* Ti cluster of 3 atoms on β-Si$_3$N$_4$(10$\bar{1}$0) carrying 4.5 NH$_2$/nm² and 4.5 NH/nm², most stable isomer lying flat on the surface: r2SCAN+rVV10 (remark: may include a change of the surface itself; the flat form isn't level) shortest Ti-Ti distance in the cluster 2.38 angstrom, d$_{min}$(N_surf) 2.13 angstrom, Bader net charge on the supported cluster (positive = electron-deficient) 1.37 e, μ$_{spin}$(cluster), Hirshfeld 3.8 μ_B, cluster/support interaction energy with the isolated cluster kept at its adsorbed geometry (positive for attraction) 4.25 eV